Calculated properties

compound & space group & system & measured & method & remark & result \\
\hline
Ca3Zr2SnO9 & P4/mmm & at 3 GPa & - & HSE06@PBE & - & calculated Eg^dir 5.217 eV \\
SrAs2V2O8 & R-3 & - & - & r2SCAN & - & max. atomic spin moment ms 2.480 μB \\
WMoFeB2 & Cmmm & - & - & PBE & - & electronic DOS in a window of about ±0.2 eV centered on the Fermi energy 0.504 states/eV per atom; spin polarization P close to the Fermi level -33.24 %; max. atomic spin moment ms 1.543 μB \\
Pt3NiSe4 & R3m & - & - & r2SCAN+rVV10 & - & electronic DOS in a window of about ±0.2 eV centered on the Fermi energy 0.533 states/eV per atom \\
HfSSe & - & 2D sheet, +0.8% uniaxial strain along the shortest lattice vector & - & HSE06@PBE & - & calculated bandgap energy 1.55 eV \\
EuSrAsI & R3m & - & - & PBEsol & - & net magnetization 1.75 μB/atom \\
CTi3O8 & R3m & - & - & r2SCAN & doubtful: it includes the strain energy of another functional's geometry & formation energy per atom -2.57 eV per atom \\
Ba2TiZrO6 & Fm-3m & - & - & revTPSS & doubtful: it includes the strain energy of another functional's geometry & formation energy per atom -3.23 eV per atom \\
CaF2-type nickel disilicide & - & under uniaxial strain of -1% in the [111] direction & - & LDA & - & calculated bandgap energy 0.00 eV \\
TlCu3O2 & R-3m & - & - & PBE & - & lowest optical phonon frequency at Γ (imaginary shown as negative) 57.02 cm-1 \\
Fe6SnPb2Si3 & P3m1 & - & - & PBEsol & - & mass density 8.729 g/cm³; nearest-neighbor distance averaged over all atoms 2.419 angstrom; lattice parameter along the a axis 5.163 angstrom; lattice constant c 7.849 angstrom; average distance from the Pb site to its 6 nearest neighbors 2.586 angstrom \\
Sn2Ge3Si3 & Cm & -2.4% uniaxial strain along [100] & - & PBEsol & - & calculated bandgap energy 0.00 eV \\
RbLuAsI & R3m & at 4 gigapascals & - & PBE0@PBE & - & calculated Eg^dir 3.209 eV \\
Fe2PtNi & P2/m & - & - & LDA & - & net magnetization 1.55 μB/atom \\
BaSeS & Cc & - & - & MACE-MPA-0 (machine-learned potential) & - & isotropic shear modulus μ (Hill approximation) 10.97 GPa; Hill-averaged Young's modulus 29.41 GPa \\
HfO2 & P63mc & - & HfO2 (PbCl2 type, Pnma): bulk modulus 340 GPa & PBE+D3(BJ) & - & bulk modulus B 76 GPa \\